At the DFT (PBEsol) level, IrCsS2 (space group R3m) shows a θD^el of 281.9 K.
According to DFT (PBEsol), HgMg2SeTe2 (space group Cm) has an enthalpy of formation of -0.68 eV per atom.
At the DFT (r2SCAN) level, Pt3W (space group Pm-3m) shows a lowest Γ-point phonon frequency excluding acoustic modes (imaginary reported as negative) of 95.91 cm⁻¹.
At the DFT (r2SCAN) level, V5Nb (space group P-3m1) (remark: doubtful) shows a bare in-plane plasma frequency ωp,ab of 5.558 eV.
At the r2SCAN+SOC level, SnGe2C (space group R3m) (at 4 GPa) shows an atomic volume of 18.6 Å3/atom.
At the PET-OMat-S (machine-learned potential) level, Pd3Fe2Mn (space group P4/mmm) (on the lattice of MnFe2Co3) shows a lowest Γ-point phonon frequency excluding acoustic modes (imaginary reported as negative) of 142.7 cm⁻¹.
At the BLYP level, Cd3ZnTe4 (space group R3m) (remark: doubtful: it includes the strain energy of another functional's geometry) shows an enthalpy of formation of -0.50 eV per atom.
According to DFT (LDA), AlNiCo2 (space group P4/mmm) has a magnetic moment of 0.64 Bohr magnetons per atom.
According to PET-OMat-S (machine-learned potential), ZnSe (space group R3m) (-1% biaxial strain in the (0001) plane) has a strain energy of 1.837 meV per atom and a mean in-plane stress σ∥ (positive = tensile) of -1.237 GPa.
According to DFT (PBEsol), TaAs (space group I41md) has a Voigt–Reuss–Hill shear modulus of 100.8 GPa, an isotropic Young's modulus in the Voigt–Reuss–Hill (VRH) scheme of 257.3 GPa, a second-order elastic constant C11 of 321.2 GPa, a second-order elastic constant C12 of 161.3 GPa, a second-order elastic constant C13 of 126.7 GPa and a second-order elastic constant C33 of 268.7 GPa.
According to PET-MAD-S 1.6 (machine-learned potential), MgGeN2 (space group R3m) has a second-order elastic constant C44 of 64.62 GPa, a νH of 0.250, an aggregate compressional wave velocity VP of 7.497 km/s, a transverse elastic wave velocity in the polycrystal of 4.328 km/s and a θD^el of 626.0 K.
At the DFT (PBEsol) level, Al3Ni2IrY3 (space group P-62m) (on the lattice of Y3IrPd2Al3) shows a mean density of states in a window of roughly ±0.2 eV centred on EF of 0.787 states/eV per atom.
At the DFT (PBEsol) level, AlB2-type ScB2 (space group P6/mmm) (-1.6% biaxial strain in the (0001) plane) shows a mean density of states in a window of roughly ±0.2 eV centred on EF of 0.312 states/eV per atom, an average vF of 6.140 10⁵ m/s, a strain energy of 8.914 meV per atom and a mean in-plane stress σ∥ (positive = tensile) of -9.097 GPa.
According to rVV10, As4Se7 (space group P-1) has an enthalpy of formation of 0.05 eV per atom.
According to PBEsol on HSE06 bands+SOC, 1T-ZrSe2 (space group P-3m1) has an electron mobility averaged over all directions at 300 K of 41.53 cm² V⁻¹ s⁻¹, an electron mobility perpendicular to the c axis at 300 K of 50.87 cm² V⁻¹ s⁻¹, an electron mobility (∥ c, 300 K) of 22.85 cm² V⁻¹ s⁻¹, a p-type carrier mobility at 300 K (orientational average) of 69.54 cm² V⁻¹ s⁻¹, a basal-plane μp at 300 K of 57.16 cm² V⁻¹ s⁻¹ and a μh,c (300 K) of 94.30 cm² V⁻¹ s⁻¹.
According to DFT (PBEsol), In4PAsSb2 (space group P-4m2) has an atomic volume of 30.6 Å3/atom.
According to DFT (PBEsol), NbLiTe2 (space group P63/mmc) (remark: without LO-TO splitting) has a highest Γ-point phonon frequency of 341 cm⁻¹.
At the hybrid DFT (HSE06) level, Sn3HfO8 (space group Pmmm) shows a calculated lowest direct band-gap energy E_dir of 3.433 eV.
At the DFT (PBEsol) level, AcBr2I (space group Cmcm) shows an enthalpy of formation of -2.11 eV per atom.
At the DD-r2SCANH level, AsSb3STe5 (space group R3m) shows a calculated lowest direct band-gap energy E_dir of 0.518 eV.
According to GW (G₀W₀@r2SCAN), GaZn2AgTe4 (space group I-42m) has a calculated lowest direct band-gap energy E_dir of 1.851 eV.
According to MS2, AlOsMn (space group P4/nmm) (-2% uniaxial strain along [100]) has a mean density of states in a window of roughly ±0.2 eV centred on EF of 0.724 states/eV per atom.
At the DFT (r2SCAN) level, BeHg3S4 (space group P-43m) shows a ρ_calc of 6.818 g/cc, an average nearest-neighbour interatomic distance of 2.299 angstrom, an a-axis length of 5.646 angstrom and an average S nearest-neighbor distance of 2.141 angstrom.
As measured, Bi2O3 (β, tetragonal, P-421c) at ambient pressure has a band gap of 2.58 eV. According to SCAN, alpha-Bi2O3 (at 5 GPa) has a calculated lowest direct band-gap energy E_dir of 2.662 eV.
According to DFT (LDA), ordered In0.5Al1.5O3 (space group Cm) has a harmonic mean of the directional hole effective masses of 2.474 m_0.
According to DFT (PBEsol), ordered Si1.5Ge0.5C (space group I-4m2) (+1.5% biaxial strain in the (100) plane) has a calculated bandgap energy of 0.00 eV.
At the DFT (r2SCAN) level, Sc2CH2 (space group P-3m1) (+1% biaxial strain in the (0001) plane, other dimensions held) shows a mean density of states in a window of roughly ±0.2 eV centred on EF of 0.116 states/eV per atom, a strain energy of 2.175 meV per atom and a mean in-plane stress σ∥ (positive = tensile) of 3.152 GPa.
According to DFT (LDA), BeCd3S4 (space group I-42m) (remark: doubtful: it includes the strain energy of another functional's geometry) has an enthalpy of formation of -0.78 eV per atom.
At the hybrid DFT (HSE06) level, Hg6MgSe5Te2 (space group R3m) shows an atomic volume of 30.8 Å3/atom.
At the PET-OMat-S (machine-learned potential) level, In4ZnP4Se (space group R3m) shows an atomic volume of 26.0 Å3/atom.
According to DFT (r2SCAN), Al4P2AsSb (space group R3m) (+1.5% biaxial strain in the (0001) plane) has a perpendicular strain ε⊥ along the (0001) normal of -0.712 %.
At the DFT (LDA) level, Ga2NiO4 (space group P-3m1) shows a mean density of states in a window of roughly ±0.2 eV centred on EF of 0.233 states/eV per atom, a spin polarization P close to the Fermi level of 49.53 % and a largest local magnetic moment (spin contribution) of 1.478 Bohr magnetons.